[AM05] Au2Cu2Sn (space group P4/mbm, tetragonal), V_{Sn}^0, periodic cell with 30 atoms: density of states N(E) averaged over approximately E_F ± 0.4 eV = 0.291 states/eV per atom